DFT results

rev-vdW-DF2 predicts that CH3NC* + O* → CH2NC* + OH* on Ru(0001) has a carbon-hydrogen distance in the activated complex (bond being broken) of 1.49 Å, a H–O distance in the transition state, forming bond of 1.15 Å, a magnitude of the imaginary vibrational wavenumber at the saddle point, slab kept rigid of 1223 1/cm, a net Bader charge on the adsorbate in the activated complex of -1.16 e and a ΔE_ZPE‡ for the forward reaction of -0.13 eV. rev-vdW-DF2 gives the reaction CH2C(C)O* → CHC(C)O* + H* on Mo(111) a carbon-hydrogen distance in the activated complex (bond being broken) of 1.59 Å, a magnitude of the imaginary vibrational wavenumber at the saddle point, slab kept rigid of 954 1/cm, a net Bader charge on the adsorbate in the activated complex of -2.25 e and a ΔE_ZPE‡ for the forward reaction of -0.18 eV. rev-vdW-DF2 gives *CH2CHCH2 → *CH2CCH2 + *H over Cu(111) a carbon-hydrogen distance in the activated complex (bond being broken) of 1.91 Å, a magnitude of the imaginary vibrational wavenumber at the saddle point, slab kept rigid of 930 1/cm, a net Bader charge on the adsorbate in the activated complex of -0.47 e and a ΔE_ZPE‡ for the forward reaction of -0.22 eV. rev-vdW-DF2 predicts that the reaction cyclo[CH2CH2CHCHCH]* → CpH* + H* on Ni/Si-terminated NiSi(010) (axes b < a < c) has a carbon-hydrogen distance in the activated complex (bond being broken) of 1.46 Å, a magnitude of the imaginary vibrational wavenumber at the saddle point, slab kept rigid of 780 1/cm, a net Bader charge on the adsorbate in the activated complex of -1.28 e and a ΔE_ZPE‡ for the forward reaction of -0.13 eV. rev-vdW-DF2 predicts that the reaction C6H6* → cyclo[CCHCHCHCHCH]* + H* on Si-terminated TiSi(210) (axes b < c < a) has a carbon-hydrogen distance in the activated complex (bond being broken) of 1.72 Å, a magnitude of the imaginary vibrational wavenumber at the saddle point, slab kept rigid of 846 1/cm, a net Bader charge on the adsorbate in the activated complex of -0.70 e and a ΔE_ZPE‡ for the forward reaction of -0.20 eV. rev-vdW-DF2 gives *CH3CHC → *CH2CHC + *H on t-MoSi2(112) (tetragonal phase, Si-terminated) a carbon-hydrogen distance in the activated complex (bond being broken) of 1.51 Å, a magnitude of the imaginary vibrational wavenumber at the saddle point, slab kept rigid of 954 1/cm, a net Bader charge on the adsorbate in the activated complex of -1.79 e and a ΔE_ZPE‡ for the forward reaction of -0.16 eV. rev-vdW-DF2 gives the reaction CH3CH2CH* → CH3CH2C* + H* on N/Ti-terminated TiN(100) a carbon-hydrogen distance in the activated complex (bond being broken) of 2.03 Å, a magnitude of the imaginary vibrational wavenumber at the saddle point, slab kept rigid of 360 1/cm, a net Bader charge on the adsorbate in the activated complex of -0.36 e and a ΔE_ZPE‡ for the forward reaction of -0.15 eV. rev-vdW-DF2 predicts that H loss from cyclo[C(CH)CHCHCHCH]* to the surface, giving cyclo[C(C)CHCHCHCH]* + H*, on Rh(111) has a carbon-hydrogen distance in the activated complex (bond being broken) of 1.58 Å, a magnitude of the imaginary vibrational wavenumber at the saddle point, slab kept rigid of 809 1/cm, a net Bader charge on the adsorbate in the activated complex of -0.39 e and a ΔE_ZPE‡ for the forward reaction of -0.13 eV. rev-vdW-DF2 predicts that the reaction Ir(EtCp)(chd)* → Ir(cyclo[C(CHCH3)CHCHCHCH])(chd)* + H* on Ir(111) (chd: 1,3-cyclohexadiene) has a carbon-hydrogen distance in the activated complex (bond being broken) of 1.44 Å, a magnitude of the imaginary vibrational wavenumber at the saddle point, slab kept rigid of 763 1/cm, a net Bader charge on the adsorbate in the activated complex of 0.31 e and a ΔE_ZPE‡ for the forward reaction of -0.11 eV. rev-vdW-DF2 gives CH3NCH* dissociation to CH3NC* + H* on Si-terminated RhSi(011), a MnP-type structure indexed with b < a < c a carbon-hydrogen distance in the activated complex (bond being broken) of 1.73 Å, a magnitude of the imaginary vibrational wavenumber at the saddle point, slab kept rigid of 685 1/cm, a net Bader charge on the adsorbate in the activated complex of -0.68 e and a ΔE_ZPE‡ for the forward reaction of -0.17 eV. rev-vdW-DF2 predicts that the formation of CHOH* and H* from adsorbed CH2OH on (010)-oriented ScSi with Sc/Si surface termination (Miller indices for c < a < b) has a carbon-hydrogen distance in the activated complex (bond being broken) of 1.73 Å, a magnitude of the imaginary vibrational wavenumber at the saddle point, slab kept rigid of 884 1/cm, a net Bader charge on the adsorbate in the activated complex of -1.28 e and a ΔE_ZPE‡ for the forward reaction of -0.18 eV. rev-vdW-DF2 predicts that the reaction CpH* → (Cp)* + H* on Si-terminated IrSi(011) (axes b < a < c) has a carbon-hydrogen distance in the activated complex (bond being broken) of 1.60 Å, a magnitude of the imaginary vibrational wavenumber at the saddle point, slab kept rigid of 787 1/cm, a net Bader charge on the adsorbate in the activated complex of -0.93 e and a ΔE_ZPE‡ for the forward reaction of -0.19 eV. rev-vdW-DF2 predicts that CH3N(CH)CHCN(CH2)CH3* + O* → CH3N(C)CHCN(CH2)CH3* + OH* on Co(0001) (remark: close to its periodic image, so may depend on the cell's size) has a carbon-hydrogen distance in the activated complex (bond being broken) of 1.37 Å, a H–O distance in the transition state, forming bond of 1.30 Å, a magnitude of the imaginary vibrational wavenumber at the saddle point, slab kept rigid of 1459 1/cm, a net Bader charge on the adsorbate in the activated complex of -1.80 e and a ΔE_ZPE‡ for the forward reaction of -0.13 eV. rev-vdW-DF2 gives the reaction Ni(dmap)* → Ni(CH3N(CH3)CH2C(CH3)O)* + H* on Al/Ni-terminated NiAl(110) (dmap: 1-dimethylamino-2-propoxide) (remark: the barrier may be too low, as DFT didn't follow the whole path) a carbon-hydrogen distance in the activated complex (bond being broken) of 1.60 Å, a magnitude of the imaginary vibrational wavenumber at the saddle point, slab kept rigid of 784 1/cm, a net Bader charge on the adsorbate in the activated complex of -0.97 e and a ΔE_ZPE‡ for the forward reaction of -0.19 eV. rev-vdW-DF2 gives CH2CHCH2* → CH2CCH2* + H* on the Si-terminated NiSi2(111) surface a carbon-hydrogen distance in the activated complex (bond being broken) of 1.73 Å, a magnitude of the imaginary vibrational wavenumber at the saddle point, slab kept rigid of 815 1/cm, a net Bader charge on the adsorbate in the activated complex of -1.68 e and a ΔE_ZPE‡ for the forward reaction of -0.17 eV. rev-vdW-DF2 predicts that CH3NC(CH3)NCH(ads) → CH3NC(CH3)NC(ads) + H(ads) on CoSi(100) with mixed Co/Si termination (remark: the saddle has no imaginary mode on a rigid slab; a much lower path may exist) has a carbon-hydrogen distance in the activated complex (bond being broken) of 1.33 Å, a net Bader charge on the adsorbate in the activated complex of -0.88 e and a ΔE_ZPE‡ for the forward reaction of -0.11 eV. rev-vdW-DF2 gives CH3C(CH2)NH2_ad → CH2C(CH2)NH2_ad + H_ad on δ-Ni2Si (100) (Ni-terminated, axes b < a < c) a carbon-hydrogen distance in the activated complex (bond being broken) of 1.56 Å, a magnitude of the imaginary vibrational wavenumber at the saddle point, slab kept rigid of 962 1/cm, a net Bader charge on the adsorbate in the activated complex of -0.01 e and a ΔE_ZPE‡ for the forward reaction of -0.17 eV. rev-vdW-DF2 gives CH3CH2CH2C* dissociation to CH3CH2CHC* + H* over the Ru/Si-terminated CsCl-type RuSi(110) slab a carbon-hydrogen distance in the activated complex (bond being broken) of 1.83 Å, a magnitude of the imaginary vibrational wavenumber at the saddle point, slab kept rigid of 440 1/cm, a net Bader charge on the adsorbate in the activated complex of -1.00 e and a ΔE_ZPE‡ for the forward reaction of -0.14 eV. rev-vdW-DF2 predicts that CH3CHC* → CH2CHC* + H* on the Al-terminated RuAl(100) surface has a carbon-hydrogen distance in the activated complex (bond being broken) of 1.51 Å, a magnitude of the imaginary vibrational wavenumber at the saddle point, slab kept rigid of 1336 1/cm, a net Bader charge on the adsorbate in the activated complex of -1.93 e and a ΔE_ZPE‡ for the forward reaction of -0.16 eV.